Computed values

When dissolved Be in TaC (Fm-3m) (rich limits set by the pure elements or spontaneous vacancies, ignoring other compounds) is calculated with optB86b-vdW on r2SCAN geometries (remark: not checked against measurements), the equilibrium activation energy of diffusion as an interstitial, from its most stable site (Ta-rich) is 4.46 eV and the equilibrium activation energy of diffusion as an interstitial, from its most stable site (C-rich) is 4.27 eV.
When bulkward diffusion of H at C54-phase TiSi2(131) (Si/Ti termination) (axes a < b < c, 1.4 H atoms/nm², from its most stable site up to 2.15 Å deep to that 2.15 to 4.3 Å deep) is calculated with r2SCAN+rVV10 on rescaled rev-vdW-DF2 geometries (remark: not checked against measurements), the overall barrier (without zero-point energy) is 0.41 eV.
When the reaction Mo(N(CH3)2)4(g) + 24/13 SiH4(g) → Mo(s) + 24/13 SiH3N(CH3)2(g) + 24/13 HN(CH3)2(g) + 4/13 C2H6(g) + 2/13 N2(g) is calculated with r2SCAN+rVV10//rev-vdW-DF2 (remark: this method missed its lab check, putting depositions too far uphill), the electronic reaction energy is -2.36 eV, the reaction free energy with each gas at 1 bar (200 °C) is -3.29 eV, the reaction free energy with each gas at 1 bar (300 °C) is -3.52 eV and the reaction free energy with each gas at 1 bar (400 °C) is -3.74 eV.
We ran HSE06 on r2SCAN+rVV10 geometries on Re-doped 2H-WSe2 (P63/mmc, 12.5% of W sites substituted, 2.0×10²¹ cm⁻³) (bulk layered crystal, periodic array of neutral dopants, at the undoped r2SCAN+rVV10 lattice, site symmetry mm2, no spin-orbit coupling) (remark: not checked against measurements) and found that its computed band gap of the undoped host is 1.496 eV.